1. IrMo3Te5 [C2/m]: r²SCAN+rVV10 (remark: the magnetic order is undecided) net magnetic moment 0.0 μB per atom
2. Cu5O4F [P21/m]: r²SCAN+rVV10 net magnetic moment 0.0 μB per atom